Calculated properties

Calculations on the vapor-phase oxidative addition (OA) step Pt(CH3)2(CO)2 + N2H4 → Pt(CH3)2(NH2)2(CO)2 with r2SCAN-D4 on a saddle from the learned potential OrbMol-v2 (remark: not checked against measurements; DFT didn't confirm this saddle) yield a singlet transition-state energy without ZPE relative to the free reactants of 294.5 kJ/mol. With harmonic transition-state theory on r2SCAN+rVV10//rev-vdW-DF2, we obtain for SiH3N(CH3)2* dissociating to SiH2N(CH3)2* + H* on Ni/Si-terminated NiSi(111) at 1.9 acac/nm² (1.54 nm² cell, acac: acetylacetonate) (remark: the same calculation in rev-vdW-DF2 missed its lab check on clean surfaces' barriers; an adsorbed state may be short-lived; the saddle has no imaginary mode on a rigid slab; may be too fast, as any rise to the separated fragments isn't counted) a log₁₀ of the forward rate constant kf (s⁻¹) at 200 °C of 10.0, a log₁₀ of the forward rate constant kf (s⁻¹) at 300 °C of 10.3 and a log₁₀ of the forward rate constant kf (s⁻¹) at 400 °C of 10.6. Calculations on free-standing wz-ZnO(10-10) (bulk space group P6_3mc, thickness of 6 cation layers) (2×1 cell, bare, doped with 1 Ga for Zn and 1 N for O per 34 Å² cell, dopants in the second cation layer) with one-shot HSE06 on r2SCAN+rVV10 orbitals and geometries (remark: the same calculation in r2SCAN+rVV10 missed its lab check) yield a segregation energy per Ga atom from the film center, negative if favored of -0.111 eV per Ga. With DD-r2SCAN, we obtain for a Ge dopant on an Y site (Ge_{Y}) in bixbyite yttria (on the Y site with 6 O neighbours at a mean 2.28 Å, net spin 0 μB at charge +1 and 1 μB at charge 0) (remark: one charge is never the lowest (negative U); such values missed their lab check) a relaxation energy in charge state +1, from the equilibrium geometry of charge state 0 of 2.72 eV. With PBEsol on HSE06 geometries, we obtain for Mn on Ga's site next to interstitial F in wurtzite GaN in P63mc (charge +1, spin 1, about Cs symmetry, nucleus: N with 1 Mn at 1.91 Å and 3 Ga at 1.94 to 2.06 Å, 1.91 Å from the atom with the most spin) (remark: may be spin-contaminated) a ¹⁴N Fermi contact hyperfine constant of -1.16 MHz, an axial part b of the ¹⁴N hyperfine interaction (A∥ = a_iso + 2b) of -1.89 MHz, a ¹⁴N nuclear quadrupole coupling constant of 1.53 MHz and a N↑ − N↓ in the atom's Voronoi cell of -0.038 electrons. Calculations on an O vacancy near the interface of SiO2 on the polar faces of 4H-SiC (3.5 Å into the amorphous SiO2 from interface 1, the Si face, (0001), of 4H-SiC against SiO2, total charge 0, reaction: Si-Si + a free H atom → Si• + H-Si, or a bridge of H) with HISS (remark: one path at one site in one model; the start is hardly a minimum; the reactants have a lower arrangement; not checked against measurements) yield a forward reaction barrier of 0.02 eV. Calculations on the band of the C-H stretch of CH bonded to two C and Ru (8 modes per cell) at the reacting site after the step RuCp2 → C10H9Ru* + H* (RuCp2 dissociates at a C-H bond of a ring) on Ru(0001) with 0.25 ML of O in hcp hollows, (2×2) (1.0 nm² cell) with rev-vdW-DF2 (remark: such values missed their lab check in r2SCAN+rVV10; the product may have lower forms) yield an intensity-weighted band center in the harmonic approximation of 3140 cm^-1. Calculations on the elementary step Ir(CH2CHCH2)(CO)3* → Ir(CH2CCH2)(CO)3* + H* on O-covered Ir(211) with 7.7 preadsorbed O atoms per nm² (1.82 nm² cell) with rev-vdW-DF2 (remark: this method missed its lab check on clean surfaces' barriers; the barrier may be too high, as the path starts above the reactants' lowest state) yield a transition-state energy referenced to the vapour-phase reactant of -1.47 eV and a change in apparent activation energy relative to the clean surface, both measured from the gas phase of 2.47 eV.